formula, space group, system, method, remark, surface energy per unit area [J/m2]
ScZr₂Zn₆, No. 191, "(101̄0) slab, 12.8 Å thick", HSE06, doubtful: it includes the strain energy of another functional's geometry, 1.76
Pb₂O₃, No. 14, "(001) slab, 14.4 Å thick", r2SCAN+rVV10, -, 0.95
Ta₂NiAl₃, No. 194, "(101̄0) slab, 13.2 Å thick", LDA, doubtful: it includes the strain energy of another functional's geometry, 2.61
Pb₃CdS₄, No. 44, "(100) slab, 6.1 Å thick", PBEsol, -, 0.64
Ir₃Co₂, No. 166, "(101̄1) slab, 9.2 Å thick", PET-OMat-S (machine-learned potential), -, 2.59
Ge₂SeTe, No. 8, "(010) slab, 8.1 Å thick", PBEsol, -, 0.33
IrPTe, No. 29, "(010) slab, 12.1 Å thick", PBEsol, -, 0.99
Ti₃Ru₂Sn₃, No. 189, "(101̄0) slab, 12.6 Å thick", AM05, doubtful: it includes the strain energy of another functional's geometry, 1.91
Hf₂CrN₃, No. 139, "(001) slab, 13.1 Å thick", HSE06, doubtful: it includes the strain energy of another functional's geometry, 1.10
RbCrSe₂, No. 164, "(112̄0) slab, 3.8 Å thick", optB86b-vdW+U+SOC, doubtful: it includes the strain energy of another functional's geometry, 0.54
LaInO, P4/nmm, "(100) surface, 4.0 Å film", GAM, doubtful: it includes the strain energy of another functional's geometry, 0.66
Ta₆W₅Al, No. 71, "(001) slab, 6.8 Å thick", PET-OMat-S (machine-learned potential), -, 2.96